Simulation summary

Task: estimate the LAK result for La2CuGe6 (Amm2) (r2SCAN structure, axes b < a < c).
Answer: Sharvin conductance per unit area through the (001) plane 0.179 ×10¹⁵ S/m², Sharvin conductance per unit area through the (100) plane 0.316 ×10¹⁵ S/m², Sharvin conductance per unit area through the (010) plane 0.346 ×10¹⁵ S/m², Sharvin conductance per unit area through the (110) plane 0.311 ×10¹⁵ S/m², Sharvin conductance per unit area through the (101) plane 0.314 ×10¹⁵ S/m² and Sharvin conductance per unit area through the (011) plane 0.343 ×10¹⁵ S/m²